{"formula": "Hf0.5Zr0.5O2 in the antipolar orthorhombic phase, space group Pbca (No. 61)", "case": "epitaxial constraint: polar phase (011), biaxial strain -3%, orientation of lowest energy for this phase, 1 SQS, Hf16Zr16O64", "xc": "r2SCAN", "remark": "not checked against measurements", "relative energy with respect to the ferroelectric Pca2_1 film [meV per formula unit]": -17.7}
{"formula": "polar orthorhombic (Pca21) ZrO2 with La on 6.25% of the cation sites and compensating vacancies on 1.56% of the O sites", "case": "clamped to the polar phase's (001) plane at +1% biaxial strain, in its own lowest orientation, one quasi-random Zr30La2O63 cell", "xc": "r2SCAN", "remark": "not checked against measurements", "relative energy with respect to the ferroelectric Pca2_1 film [meV per formula unit]": -5.1}
{"formula": "ZrO2:Zn (Pca2₁, 3.12% cation-site substitution, 1.56% of O sites vacant for charge balance)", "case": "epitaxial constraint: polar phase (111), biaxial strain +2%, orientation of lowest energy for this phase, 1 SQS, Zr31ZnO63", "xc": "r2SCAN", "remark": "not checked against measurements", "relative energy with respect to the ferroelectric Pca2_1 film [meV per formula unit]": 0.0}
{"formula": "antipolar orthorhombic (Pbca) HfO2 with Gd on 12.5% of the cation sites and compensating vacancies on 3.12% of the O sites", "case": "clamped to the polar phase's (111) plane at 0% biaxial strain, in its own lowest orientation, one quasi-random Hf28Gd4O62 cell", "xc": "r2SCAN+rVV10", "remark": "not checked against measurements", "relative energy with respect to the ferroelectric Pca2_1 film [meV per formula unit]": -5.1}
{"formula": "non-polar orthorhombic (Pbcn) Hf0.5Zr0.5O2 with Sn on 6.25% of the cation sites", "case": "clamped to the polar phase's (001) plane at 0% biaxial strain, in its own lowest orientation, one quasi-random Hf15Zr15Sn2O64 cell", "xc": "HSE06 on r2SCAN+rVV10 geometries", "remark": "not checked against measurements", "relative energy with respect to the ferroelectric Pca2_1 film [meV per formula unit]": 10.2}
{"formula": "monoclinic P21/c phase of Hf0.5Zr0.5O2 with 3.12% uncompensated vacancies on the O sublattice", "case": "epitaxial constraint: polar phase (111), biaxial strain +2%, orientation of lowest energy for this phase, 1 SQS, Hf16Zr16O62", "xc": "LDA", "remark": "not checked against measurements", "relative energy with respect to the ferroelectric Pca2_1 film [meV per formula unit]": -13.0}
{"formula": "cerium-doped tetragonal-phase Hf0.5Zr0.5O2 (P42/nmc), doping level 12.5% of cation sites", "case": "epitaxial constraint: polar phase (111), biaxial strain 0%, orientation of lowest energy for this phase, 1 SQS, Hf14Zr14Ce4O64", "xc": "r2SCAN", "remark": "the same calculation in r2SCAN+rVV10 missed its lab check; the tetragonal cell is distorted, and is tetragonal only on average", "relative energy with respect to the ferroelectric Pca2_1 film [meV per formula unit]": 32.3}
{"formula": "polar orthorhombic (Pca21) HfO2 with Y on 6.25% of the cation sites and Nb on 6.25% of the cation sites", "case": "epitaxial constraint: polar phase (001), biaxial strain -2%, orientation of lowest energy for this phase, 1 SQS, Hf28Y2Nb2O64", "xc": "LDA", "remark": "not checked against measurements", "relative energy with respect to the ferroelectric Pca2_1 film [meV per formula unit]": -23.9}